Calculated properties

| crystal | functional | remark | exchange-reaction energy with a surface atom [eV] |
|---|---|---|---|
| a single Ru adatom on two layers of pseudomorphic Cu on Ru(0001) | r2SCAN+rVV10 | the adatom is metastable, as it's lower once it enters or rearranges the surface; the added element's arrangement is assumed | -0.684 |
| single Cu adatom on the Ta(110) surface whose outermost layer is one-quarter Ga | r2SCAN+rVV10 | the added element's arrangement is assumed | 0.085 |
| one Mo atom adsorbed on the Ti(0001) slab with an applied equibiaxial tensile strain of 1.5% | DFT-PBEsol | functionals disagree on its spin | -0.961 |
| single Rh atom adsorbed on Cu(110) | r2SCAN+rVV10 | - | -0.333 |
| a single Ir adatom on Ir(111) with Si in a quarter of its top layer | r2SCAN+rVV10 | the program warned about an electronic state; the added element's arrangement is assumed | -1.223 |
| single Ru adatom on the Co(0001) surface whose outermost layer is one-quarter Ti | RPBE | the added element's arrangement is assumed | -0.160 |
| a single Cu adatom on Al(100) | r2SCAN+rVV10 | - | 0.181 |
| lone cobalt adatom on a pseudomorphic Cu monolayer film on Mo(110) | r2SCAN+rVV10 | the adatom is metastable, as it's lower once it enters or rearranges the surface; it's partly embedded in the top layer; the added element's arrangement is assumed | -0.301 |
| single Ru atom adsorbed on Ni(100) | RPBE | - | -0.329 |
| lone molybdenum adatom on a pseudomorphic Cu monolayer film on Rh(111) | DFT-PBEsol | the adatom is metastable, as it's lower once it enters or rearranges the surface; it's partly embedded in the top layer; the added element's arrangement is assumed | -1.478 |
| a single Mo adatom on W(110) with Sb in a quarter of its top layer | r2SCAN+rVV10 | the adatom is metastable, as it's lower once it enters or rearranges the surface; the added element's arrangement is assumed | -3.108 |
| single W atom adsorbed on Au(111) | r2SCAN+rVV10 | the adatom is metastable, as it's lower once it enters or rearranges the surface | -2.149 |